Within HSE, the (010) face of Bi$_2$Te$_2$Se (P2$_1$/m) (d$_{slab}$ = 8.7 Å) (remark: doubtful: the cells may differ in a second way, such as a distortion that only some of them made, so their differences needn't come from the stated change) is found to have an electron affinity of 4.62 eV.

Sr$_2$NiPt$_3$Si$_4$ (P$\bar{4}$m2) was studied in GGA-PBEsol, where its volume equals 17.5 Å³ per atom.